First-principles data

1. monoclinic Ba₂SiF₈ in C2/m, No. 12: r2SCAN meta-GGA CBM effective mass 0.60 m₀
2. tetragonal In₂AlGaS₄ in I4̄2m, No. 121: HSE06 hybrid DFT (remark: without LO-TO splitting) maximum zone-center phonon frequency (no LO-TO splitting) 483 cm^-1
3. cubic Nb₆RuIr in Pm3̄, No. 200: r2SCAN meta-GGA cell volume per atom 17.0 Å³ per atom
4. cubic Ni₂AuAg in Fm3̄m, No. 225: PBEsol+DMFT largest screened d-shell local moment in the paramagnetic phase 0.429 Bohr magnetons, largest instantaneous d-shell moment m_inst 1.010 Bohr magnetons, quasi-particle mass in units of the bare band mass 2.900
5. monoclinic Sc₄AsSbPBi in P2/m, No. 10: HSE06 hybrid DFT cell volume per atom 22.9 Å³ per atom
6. ScGaAl2N4 in P-42m, -3% uniaxial strain along [001]: DFT (PBEsol) cell volume per atom 11.5 Å³ per atom
7. Zr4C2TeSe in P-6m2: HISS calculated electronic band gap 0.00 eV
8. MgHg3S2Te2 in R3m, +1% biaxial strain in the (0001) plane: MACE-MPA-0 (machine-learned potential) lowest Γ-point phonon frequency excluding acoustic modes (imaginary reported as negative) 20.86 cm^-1
9. rhombohedral Ca₂ScIO₆ in R3, No. 146: LC-ωPBE (remark: without LO-TO splitting) maximum zone-center phonon frequency (no LO-TO splitting) 750 cm^-1
10. orthorhombic SeO₂ in Fdd2, No. 43: DFT (PBEsol) (remark: without LO-TO splitting) maximum zone-center phonon frequency (no LO-TO splitting) 805 cm^-1
11. monoclinic Pb₂Si₂CGe₃ in Cm, No. 8: PET-OMAD-S (machine-learned potential) θD from the mean sound velocity 249.6 K
12. tetragonal SiS₂ in P4₂/mnm, No. 136: HSE06 hybrid DFT calculated electronic band gap 0.87 eV
13. rhombohedral ordered Hg₀.₆Zn₀.₄Se in R3m, No. 160: DFT (PBEsol) cell volume per atom 26.2 Å³ per atom
14. hexagonal VAuAl in P6₃/mmc, No. 194: HSE06 hybrid DFT (remark: not the ground state) cell volume per atom 16.0 Å³ per atom
15. BaSrZnGe in Amm2, on the lattice of BaSrSnGe: DFT-LDA density of states within about 0.2 eV of the Fermi energy 0.807 states/eV per atom, ⟨vF⟩ 2.111 10⁵ m/s
16. orthorhombic AuAg in Pmmn, No. 59: DFT (PBEsol) density of states within about 0.2 eV of the Fermi energy 0.334 states/eV per atom, G_VRH 34.00 GPa, aggregate Young's modulus Y (VRH) 94.63 GPa, Hill-averaged Poisson ratio 0.392, polycrystalline P-wave velocity 3.558 km s⁻¹, aggregate shear-wave velocity VS 1.502 km s⁻¹
17. trigonal Na₂PbSe₂ in P3̄m1, No. 164: r2SCAN meta-GGA CBM effective mass 0.29 m₀
18. cubic CaMgAgY in F4̄3m, No. 216, [110] axis strained by +3.6%, remaining dimensions unchanged: DFT-LDA calculated electronic band gap 0.00 eV
19. trigonal SrBeSbH in P3m1, No. 156: DFT (PBEsol) CBM effective mass 0.55 m₀
20. monoclinic K₂YBiS₄ in P2/m, No. 10, +0.75% [100] uniaxial strain: HSE06 hybrid DFT (remark: without LO-TO splitting) maximum zone-center phonon frequency (no LO-TO splitting) 267 cm^-1
21. rhombohedral Ca₂LaNbO₆ in R3, No. 146, P = 16 GPa: HSE06 hybrid DFT calculated electronic band gap 5.34 eV
22. tetragonal Mg₂Pd₃Zn in P4/mmm, No. 123: r2SCAN meta-GGA phonon resistivity ρph perpendicular to c at room temperature 4.838 μΩ-cm, ρph(300 K) along c 3.279 μΩ-cm, electron-phonon interaction constant lambda 0.163, electronic mean free path at room temperature 32.62 nm
23. Hg5Se4Te in R-3m: r2SCAN+rVV10 (remark: doubtful: it includes the strain energy of another functional's geometry) formation energy from the elements -0.11 eV/atom
24. cubic Mo₆AlSi in Pm3̄, No. 200: TM formation energy from the elements -0.32 eV/atom